Calculated properties

Q: What does rev-vdW-DF2 give for an interstitial N atom in the subsurface layers of the Ni/Si-terminated NiSi(010) slab (lattice parameters b < a < c, adsorbed N at 5.2 atoms/nm² (3 per cell), the weakest-bound one placed in its lowest-energy site up to 2.15 Å deep, others left on the surface)?
A: The N local vibrational mode (LVM) frequency, lowest of three, host frozen is 399 cm⁻¹, the vibrational wavenumber of N in the frozen host (intermediate mode of three) is 621 cm⁻¹ and the wavenumber ν̃ of the highest of three localised nitrogen vibrations in a static lattice is 774 cm⁻¹.

Task: estimate the r2SCAN+rVV10 result for a gain peak (mostly the C-O stretch of CO bonded to Ru) in the infrared difference spectrum (after less before, reacting groups only, field normal to the surface, 20 cm-1 line width) of the step W(CO)5* → W(CO)4* + CO* (earlier: W(CO)6 dissociates at its bond to CO) on clean (0001) surface of ruthenium (computational cell 1.0 nm² in area) (remark: such values missed their lab check in r2SCAN+rVV10; the product may have lower forms).
Answer: band position (harmonic approximation) 2020 cm⁻¹

Task: estimate the LAK on r2SCAN geometries result for anatase TiO2 (I41/amd) with Cl on 0.781% of the O sites (4.6×10²⁰ cm⁻³) (periodic array of neutral dopants, at the undoped r2SCAN lattice, site symmetry m, no spin-orbit coupling) (remark: not checked against measurements; another form is close in energy, and other methods may prefer it).
Answer: ΔEV on doping (host-core aligned) -0.026 eV, unfolded weight at the valence band edge Ev 96 %, Cl character of the VBM 0.3 %, dopant-induced CB edge shift (host-core reference) 0.026 eV, retained spectral weight at the conduction band minimum (CBM) 97 % and Cl contribution to the conduction band minimum 0.0 %

Q: What does rev-vdW-DF2 give for Al(C2H5)Cl2(ads) on RuAl(110) with Al/Ru termination (remark: this method missed its lab check)?
A: The adsorption energy E_ads (negative = bound) is -2.37 eV and the energy of formation from Al(s), CH4(g), HCl(g) and H2(g) is -3.12 eV.

Task: estimate the DFT (r2SCAN) result for tungsten carbide (WC) (P-6m2) (structure type WC, shear plane (10-10), shear direction [0001], other σij = 0).
Answer: relative volume change at 1.4% shear strain 0.0 %, relative volume change at 3.5% shear strain 0.1 %, relative volume change at 7% shear strain 0.4 %, relative volume change at 10.5% shear strain 1.0 %, relative volume change at 12.2% shear strain 1.3 % and relative volume change at 14% shear strain 1.7 %

Task: estimate the DD-PBE0 result for interstitial H in amorphous In-Hf-Zn oxide (In:Hf:Zn = 3:1:2) (145-atom sample no. 5, Fermi level at the conduction band minimum, against ½H2) (remark: a learned potential made the glass; the activation energy is too high, to judge by measurements on In-Ga-Zn oxides).
Answer: ΔEf(min) + ΔEm(long-range) for charge state +1 0.87 eV

Task: estimate the HISS result for a regular In–O bond near the Al2O3/cation-terminated In0.5Ga0.5As(001) interface (0.5 Å into the amorphous Al2O3 from interface 1, the upper cation-terminated (001) face of In0.5Ga0.5As against Al2O3, total charge 0, reaction: In-O + H2O → In-OH + H-O) (remark: one path at one site in one model; the products have a lower arrangement; not checked against measurements).
Answer: Ea,rev 0.74 eV and reaction energy, ΔE -0.26 eV

Task: estimate the DFT (r2SCAN) result for Ar bound to the Si vacancy in rhodium silicide (RhSi) (Pnma) (Ar coordinated by 6 Rh and 4 Si).
Answer: energy quantum of the softest of the three localised argon vibrations with the host held fixed 26 meV, ħω_2 of Ar in the frozen host (ω1 ≤ ω2 ≤ ω3) 28 meV and ħω_max of the three Ar modes (fixed host) 29 meV

Task: estimate the rev-vdW-DF2 result for a single Ta adatom on diamond(111) passivated by one H per top-layer C atom (remark: the same calculation in r2SCAN+rVV10 missed its lab check on metal adatoms).
Answer: adsorption energy referenced to the isolated gas-phase atom (negative if bound) -0.269 eV

Task: estimate the harmonic transition-state theory on optB88-vdW//rev-vdW-DF2 result for the reaction Hf(MeCp)2* + H* → Hf(MeCp)* + MeCpH* on Hf/N-terminated HfN(100) (MeCpH: 1-methylcyclopentadiene) (remark: the same calculation in rev-vdW-DF2 missed its lab check on barriers; only an estimate, as no saddle converged).
Answer: log10 of the forward rate coefficient in s⁻¹ per surface site at 200 °C, for unit coverages of the reactants -3.6, log10 of the forward rate coefficient in s⁻¹ per surface site at 300 °C, for unit coverages of the reactants -0.7, log10 of the forward rate coefficient in s⁻¹ per surface site at 400 °C, for unit coverages of the reactants 1.4 and lg(k_rev/s⁻¹) at 300 °C, site-normalised, unit coverages 6.7

Task: estimate the CCSD(T)//ωB97X-D3(BJ) result for the gas-phase dissociation NiCl2(NCMe) → NiCl2 + MeCN (NCMe: acetonitrile) (remark: not checked against measurements).
Answer: bond dissociation energy at 0 K 0.98 eV

Task: estimate the hybrid DFT (HSE06) result for a Si dangling bond (backed by three Si) with added CH3 near the interface of SiO2 on Si0.75Ge0.25(001) strained to Si (0.8 Å into the Si0.75Ge0.25 from interface 2) (remark: one site in one model; shallow levels aren't counted; a lower structure may be missing; its depth differs with its charge).
Answer: thermodynamically stable charge state for all Fermi levels in the Si0.75Ge0.25 gap 0.00 e

Q: What does r2SCAN+rVV10 give for one N atom on free-standing graphene with a divacancy rebuilt as three pentagons and three heptagons (TS geometry for crossing the membrane) (remark: bonds of the sheet break open)?
A: The frozen-sheet ν̃_harm of the highest guest mode is 1450 cm⁻¹, the 2nd highest harmonic vibrational frequency of the guest (sheet fixed) is 923 cm⁻¹ and the ω_harm of the guest (3rd highest mode, frozen sheet) is 260 cm⁻¹.

Q: What does r2SCAN+rVV10 give for a single Pt adatom on the Ag(110) surface (remark: the adatom is metastable, as it's lower once it enters or rearranges the surface)?
A: The distance to the closest Ag atom at the energetically most favorable site is 2.62 Å, the elevation above the unadsorbed surface's outermost atom at the energetically lowest site is 1.09 Å, the Bader charge at the lowest-energy site is -0.50 e and the adatom local spin magnetic moment, magnitude, by Hirshfeld analysis at the energetically most favourable site is 0.00 μ_B.

Q: What does PBEsol ΔSCF on r2SCAN+rVV10 geometries give for a Si atom (in a molecule with no bond to the surface; bonded to 2 O and 2 C) of intact adsorbed SiMe2(OMe)2 on α-cristobalite SiO2 (101) with silanol number αOH = 4.9 nm⁻² (single silanols) (adsorbate coverage of 0.61 per nm²) (remark: its lab check passed, but had no case like this)?
A: The Si 2p3/2 core ionization energy (relative to the vacuum level of the surface with no adsorbate, calibrated using one experimental peak) is 107.29 eV and the ΔEB(Si 2p3/2) relative to the substrate line is -1.11 eV.

Q: What does r2SCAN with half a core hole give for an O atom (neighbours Ga at 1.90 Å (which has 4 O), Zn at 1.97 Å (4 O), Zn at 2.02 Å (4 O), Zn at 2.09 Å (4 O); 1.88 Å from the defect) at an O vacancy (charge +2; the missing O was bonded to 1 Ga and 2 Zn; nearest metals Zn at 1.8 Å, Ga at 2.4 Å, Zn at 2.5 Å, Zn at 2.7 Å and Ga at 2.8 Å) in amorphous In-Ga-Zn oxide (In:Ga:Zn = 1:3:6) (1 eV broadening, energy scale calibrated to ZnO's measured peak) (remark: such values missed their lab check; a learned potential made the glass; includes a lasting rearrangement of the glass)?
A: The rising-edge energy at 0.25 Mb in the O K-edge absorption spectrum is 532.46 eV, the centroid energy of the O K-edge absorption spectrum between 528 and 548 eV is 538.75 eV, the O K-edge XAS peak position (1st of 3 peaks) is 534.2 eV, the photon energy of O K-edge absorption peak 2 of 3 is 536.2 eV and the O K-edge absorption peak energy (3rd of 3 peaks) is 539.3 eV.

Q: What does CCSD(T)//ωB97X-D3(BJ) give for the protonolysis reaction GaF2I(g) + HI(g) → GaFI2(g) + HF(g)?
A: The enthalpy of reaction at 298 K is -46.4 kJ mol⁻¹.

Task: estimate the harmonic transition-state theory on optB88-vdW//rev-vdW-DF2 result for the reaction SiH3N(CH3)2* → N(CH3)2* + SiH3* on Si-terminated C54-TiSi2(111) precovered with 1.7 C6H6 per nm² (slab area 1.82 × 10⁻¹⁴ cm² per cell) (remark: the same calculation in rev-vdW-DF2 missed its lab check on clean surfaces' barriers; the barrier may be too high, as the path starts above the reactants' lowest state; may be too fast, as any rise to the separated fragments isn't counted).
Answer: log10 of the forward rate coefficient in s⁻¹ at 200 °C 9.3, log10 of the forward rate coefficient in s⁻¹ at 300 °C 9.9 and log10 of the forward rate coefficient in s⁻¹ at 400 °C 10.3

Q: What does PBEsol ΔSCF on r2SCAN+rVV10 geometries give for an F atom (in CHF2; bonded to C, and to Hf of the surface) of reacted CF2 (turned into CHF2 (with H from the slab, on Hf and O)) on am-HfO2 with a surface OH concentration of 6.7 per nm² (adsorbate coverage of 0.84 per nm²) (remark: not checked against measurements; one small patch, and a learned potential made the glass; other products may be lower)?
A: The EB(F 1s) − EB(F 1s, F bonded to C in CF2 gas) is -4.68 eV.

Q: What does DFT (r2SCAN) give for Zr on Ta's site in Ta4N5 (I4/m) (rich limits set by the pure elements or spontaneous vacancies, ignoring other compounds) (remark: not checked against measurements)?
A: The dissolution energy of Zr from bulk Zr (Ta-rich) is -1.33 eV and the dissolution energy of Zr from bulk Zr (N-rich) is -3.29 eV.

Q: What does r2SCAN with a full core hole give for an O atom (neighbours Ga at 1.83 Å (which has 4 O), Ga at 1.84 Å (4 O), Ga at 1.91 Å (4 O)) in amorphous gallium zinc oxide with an atomic Ga:Zn ratio of 5:1 (quenched sample no. 5, free of defects, convolved with a 1 eV broadening function, energies calibrated on the observed peak of ZnO) (remark: not checked against measurements; a learned potential made the glass)?
A: The oxygen K-edge photoabsorption cross section at peak 1 of 3 is 0.97 Mb, the O K-edge XAS intensity at the top of peak 2 of 3 (as a cross section) is 1.31 Mb and the σ_peak (O K-edge XAS, peak 3 of 3) is 0.43 Mb.

Q: What does DD-RSH-CAM give for Cr_i in rock salt lead selenide?
A: The nearest-neighbour Cr–Se distance, charge state +2 is 2.56 Å and the nearest-neighbour Cr–Se distance, charge state +1 is 2.66 Å.

Q: What does r2SCAN+rVV10 give for a surface O atom (bonded to Al, and to Si of the adsorbate; 0.1 Å below the adsorbate-free surface's top heavy atom) beside the adsorbed product of the step O-H* + SiH(NMe2)3 → O-SiH(NMe2)2* + HNMe2 on hydroxyl-covered α-Al2O3(0001) bearing 5.1 bridging and 5.1 terminal OH per nm² (adsorbate coverage of 0.73 per nm²) (remark: the product may have lower forms)?
A: The bonded O–Al distance is 1.71 Å and the interatomic distance of the O-Si bond (substrate to adsorbate) is 1.60 Å.

Q: What does LAK ΔSCF on r2SCAN geometries give for a Zn atom (with a share of the trapped electrons; neighbours O at 1.94 and 1.94 Å; nearest metal Ga at 2.47 Å; 1.29 Å from the defect) at an O vacancy (charge 0; the missing O was bonded to 1 Ga and 2 Zn; nearest metals Zn at 1.3 Å, Ga at 1.6 Å, Zn at 2.2 Å, Zn at 3.4 Å and Ga at 3.4 Å) in amorphous gallium zinc oxide with an atomic Ga:Zn ratio of 1:2 (remark: not checked against measurements; a learned potential made the glass)?
A: The Zn 2p chemical shift in binding energy, referenced to the average of all Zn sites in the defect-free film is 0.03 eV.

Q: What does PBEsol with a finer k-mesh on r2SCAN+rVV10 geometries give for a short-circuited RuAl(110)/Hf0.5Zr0.5O2(001)/RuAl(110) capacitor with a ferroelectric Pca2_1 film (8 cation planes thick, ordered alloy, CsCl-type RuAl strained to fit the film, abrupt single-domain model, polarization counted from cubic fluorite, with 1 O added for each outermost cation at its top interface) (remark: not checked against measurements; an electrode reconstructed)?
A: The energy difference between the two polarisation directions (upward minus downward) is -0.34 J/m2.

Q: What does DFT (LDA) give for Ca-Zr co-doped h-BN-like AlN (16.7% Ca, 16.7% Zr of cation sites), constrained to be planar (0% biaxial strain relative to the wurtzite phase's (0001) plane, one Al32Ca8Zr8N48 SQS cell) (remark: not checked against measurements)?
A: The ΔE relative to the wurtzite film is 261.2 meV per formula unit.

Q: What does HSE06+D3(BJ) give for an O vacancy with added H near the interface of amorphous HfO2 on monolayer WS2 (1.1 Å into the amorphous HfO2 from interface 1) (remark: one site in one model; the defect moves or rebonds away from this site; a lower structure may be missing; the passivant doesn't stay bonded at the defect; not checked against measurements)?
A: The binding energy Eb referenced to an isolated H atom, positive for a bound state, with the defect charge unchanged at +2 is 0.38 eV.

Q: What does rev-vdW-DF2//r2SCAN+rVV10 give for the reaction Cr(CH3COO)* + CH3COOH(g) → Cr(CH3COO)2* + H* (on O) at a top Cr atom (originally bonded to 5 O) on clean Cr2O3(01-12) surface (periodic surface cell, 1.32 nm² in area) (remark: not checked against measurements; a state may be metastable)?
A: The reaction energy ΔE for taking up the ligand is -1.87 eV.

Q: What does ωB97M-V/SMD//B3LYP-D4 with 12 explicit outer waters give for the aqueous [Ba(NO3)(OH)(H2O)7] complex (roughly tricapped trigonal prismatic, singlet, ligand bound by 1 O; ligand, in any protonation state: nitrate)?
A: The combined IAO charge of all outer-sphere H2O molecules is 0.03 e.

Q: What does hybrid DFT (HSE06) give for the Ga_Zn–Vac_In complex in IGZO (InGaZnO4) (P2/m) (cation-ordered structure, In site coordinated by 6 O, average distance 2.19 Å, total magnetic moment 1 μB for q = -1 and 0 μB for q = -2) (remark: such energies were too low in their lab check)?
A: The vertical emission energy for radiative capture of an electron by the defect in charge state -1 is 0.52 eV and the optical ionization energy (vertical) for hole detrapping from charge -1 is 2.50 eV.

Q: What does PBE0-D3(BJ)/SMD//B3LYP-D4 give for acid hydrolysis of the Si–N bond in the silicon nitride cluster model Si(NH2)3-NH2 by H3O⁺ in aqueous solution (no added explicit water, 1 mol L⁻¹ etchant, alternative associative mechanism to the lowest-lying path found) (remark: this method missed its lab check; with so few waters the barrier may be far off; ωB97M-V's Si-N barriers are far below those from measured etch rates)?
A: The free energy of activation ΔG_act (25 °C, max. rise from reactants or any prior minimum) is 59.9 kJ mol⁻¹.

Task: estimate the r2SCAN+rVV10 on rev-vdW-DF2 geometries result for an ordered monolayer of the carboxylic acid C9H18O2 (R-COOH → RCOO* + ½ H2, R = octyl) on bare ZrN(100) (3.18 molecules per nm², 1 per cell) (remark: not checked against measurements).
Answer: per-molecule reaction energy ΔEr (from the uncoated surface and gaseous reactant, ΔEr < 0 favorable) -3.72 eV and φ (uncoated substrate) 2.28 eV